Simulation summary

Task: estimate the r²SCAN result for AgTlS2 (space group C2/m).
Answer: volume 21 Å3/atom

Q: What does LDA+SOC give for an arsenic substitutional on silicon (site 1 of 4) in Fe₃MnSi₈ (space group P4/mmm, #123) (dopant: As, 12.5%)?
A: The DOS within ~0.4 eV of EF is 0.465 states/eV per atom, the net spin magnetic moment per cell is 0.289 μB, the maximum atom-resolved spin moment is 0.273 μB and the magnitude of the largest atomic orbital magnetic moment is 0.001 μB.

Task: estimate the PBEsol result for the (100) Al₂B₂Fe₂Pd surface (space group Cmmm, #65) (4.3 Å slab).
Answer: E_surf 2.8 J m-2

Task: estimate the LDA result for a nitrogen substitutional on oxygen (2-fold site) in Li₂O₄S (space group Cmcm, #63) (substituted fraction x = 1/24).
Answer: net spin magnetic moment per cell 1 μB and maximum atom-resolved spin moment 0.638 μB

Q: What does r²SCAN give for a sodium substitutional on strontium (9-fold site) in BFN₂Sr₂ (space group Pnma, #62) (substituted fraction x = 1/16) (remark: doubtful: the moment doesn't fit the electron count, so bands are partly filled on this k-mesh)?
A: The net spin magnetic moment per cell is 0.667 μB and the maximum atom-resolved spin moment is 0.078 μB.

Task: estimate the PBEsol result for a film, in (110) orientation, of Nb₄PtTa₅ (around 9 Å thick, {110} surface in the parent cubic setting, substitutional Hf on the outermost Nb sites).
Answer: workfunction 4.5 eV

Q: What does PBEsol give for the neutral silicon vacancy (5-fold site) in CuLa₂Pt₄Si₃ (space group C222, #21) (40 atoms/cell)?
A: The mean outward relaxation of the nearest neighbours around the defect is 0.039 Å and the largest displacement of a host atom is 0.391 Å.

Task: estimate the AM05 result for a film, in (0001) orientation, of CuPd₃ (ca. 9 Å thick, outermost copper exchanged for gold).
Answer: calculated energy band gap 0.0 eV

Q: What does PET-OMat-S+D3(BJ) (machine-learned potential) give for CdHg₆S₄SeTe₂ (space group Cm, #8)?
A: The Voigt–Reuss–Hill shear modulus is 11.87 GPa, the Young's modulus (Voigt–Reuss–Hill average) is 32.79 GPa, the Γ-point frequency of the computational cell's topmost phonon branch is 272.8 1/cm, the mixing energy relative to CdHg₆SeTe₆ and CdHg₆SeS₆ in the Imm2 structure is 5.674 meV per atom, the Poisson's ratio (Voigt–Reuss–Hill average) is 0.381 and the speed of sound (longitudinal, polycrystalline) is 2.901 km/s.

Task: estimate the r2SCAN+SOC result for the neutral phosphorus vacancy in BaPPd (space group P2₁3, #198) (24 atoms/cell).
Answer: DOS within ~0.4 eV of EF 0.437 states/eV per atom

Task: estimate the PBEsol result for a neutral manganese antisite on the lithium site in LiMnO₄ (space group Cmcm, #63) (48 atoms/cell) (remark: doubtful: the moment doesn't fit the electron count, so bands are partly filled on this k-mesh).
Answer: net spin magnetic moment per cell 5.101 μB and maximum atom-resolved spin moment 2.974 μB

Q: What does PBEsol give for the (10-10) surface of HfNiAuAl (space group P-3m1) (3.7 Å film)?
A: The workfunction is 4.0 eV.